Simulation summary

Q: What does DFT (PBEsol) give for B1 YTe?
A: The formation energy is -1.38 eV per atom.